LuSc2AlO6 (space group R3) by MACE-MPA-0 (machine-learned potential) -> elastic-constant Debye temperature TD 575.4 K